Computed values

At the HSE level, K4ThS4 (C2/m) shows an electron effective mass m* of 0.61 mₑ.
In the lab, unstrained GaAs (phase not stated) shows an electron mass of 0.066 m_e (direct gap minimum). According to r2SCAN+D4, wurtzite GaAs (P63mc) (+3.6% shear strain between [0001] and [1-100]) has an electron effective mass m* of 0.06 mₑ.